DFT results

crystal & space group & case & method & distance between Sn and its closest neighboring atom at the core [Å] & Löwdin atomic charge of Sn at the dislocation core [e] & separation between the most favourable binding site and the centre of the dislocation core [Å] & excess Voronoi volume of the lowest-energy site, evaluated in the undecorated dislocation core [%] \\
\hline
Pd & Fm-3m & Sn on Pd's site at the 1/2⟨110⟩ edge dislocation, Burgers vector 1/2⟨110⟩, line along ⟨112⟩, glide plane (111), one defect per 9.5 Å of line & GGA-PBEsol & 2.70 & -0.17 & 3.5 & 3.8 \\